Fm-3m SrF2(110) on P63/mmc WSe2(0001) by r2SCAN+rVV10 with HSE06 band edges -> VBM of SrF₂ relative to WSe₂ -3.44 eV, CBM of SrF₂ relative to WSe₂ 4.22 eV